With transition-state theory on HSE06-D3(BJ)//r2SCAN+rVV10 with a ωB97M-V cluster correction, we obtain for the etch step (*O)3SiF + CF4(g) → (*O)2SiF2 + *OCF3 (CF4 breaking the Si-O back bond) on amorphous SiO2 with 4.1 F per nm² (at the Si that starts bonded to F at 1.56, O at 1.61, O at 1.62 and O at 1.64 Å, whose 1.64 Å bond breaks, 1.45 nm² cell) (remark: r2SCAN+rVV10 missed its lab check on barriers; one patch of a glass that a learned potential made; one site of one small amorphous model; the surface is metastable, as it has a lower form) a log10 of the forward rate per vacant site (s⁻¹) from the gas at a reactant partial pressure of 1 Torr and 25 °C of -55.0, a log10 of the forward rate per vacant site (s⁻¹) from the gas at a reactant partial pressure of 1 Torr and 250 °C of -30.5, a log10 of the forward rate per vacant site (s⁻¹) from the gas at a reactant partial pressure of 1 Torr and 600 °C of -17.2, a base-10 logarithm of the first-order rate constant in s⁻¹ for reaction of the adsorbed reactant at 25 °C of -48.3, a base-10 logarithm of the first-order rate constant in s⁻¹ for reaction of the adsorbed reactant at 250 °C of -22.5 and a base-10 logarithm of the first-order rate constant in s⁻¹ for reaction of the adsorbed reactant at 600 °C of -8.8. Calculations on the reaction Ta-N-H* + AlMe3 → Ta-N-AlMe2* + CH4 (next cycle's ligand exchange; following N-H* + TaCl5 → N-TaCl4* + HCl and then N-TaCl4* + NH3 → N-TaCl3(NH2)* + HCl and then N-TaCl3(NH2)* + NH3 → N-TaCl2(NH2)2* + HCl and then N-TaCl2(NH2)2* + NH3 → N-TaCl(NH2)3* + HCl and then N-TaCl(NH2)3* + NH3 → N-Ta(NH2)4* + HCl; the grafted Ta is bonded to one NH of the surface) on β-Si3N4(0001) with 6.0 NH2 and 6.0 NH per nm² (1.50 nm² cell) with transition-state theory on HSE06-D3(BJ)//r2SCAN+rVV10 with a ωB97M-V cluster correction (remark: r2SCAN+rVV10 missed its lab check on barriers) yield a log10 of the gas-surface reaction rate per available site (s⁻¹) at a reactant partial pressure of 1 Torr and 400 °C of 1.3, a log10 of k in s⁻¹ for the step from an intermediate over the barrier at 100 °C of -4.0, a log10 of k in s⁻¹ for the step from an intermediate over the barrier at 200 °C of -0.4, a log10 of k in s⁻¹ for the step from an intermediate over the barrier at 300 °C of 2.0 and a log10 of k in s⁻¹ for the step from an intermediate over the barrier at 400 °C of 3.7.